Computed values

According to r²SCAN and r²SCAN+rVV10, SnKAs (space group P63mc, #186) (remark: signs depend on the cell's orientation) has an electro-optic coefficient r33 of 5.97 pm/V, an electro-optic coefficient r51 of 0.79 pm/V and an electro-optic coefficient r13 of -0.34 pm/V.
At the r2SCAN level, SrCaAl2Si2N6 (space group P1) (remark: signs depend on the cell's orientation) shows an electro-optic coefficient r11 of -1.42 pm/V, an electro-optic coefficient r13 of -0.43 pm/V, an electro-optic coefficient r31 of -0.37 pm/V, an electro-optic coefficient r51 of -0.32 pm/V, an electro-optic coefficient r53 of -0.32 pm/V and an electro-optic coefficient r52 of -0.29 pm/V.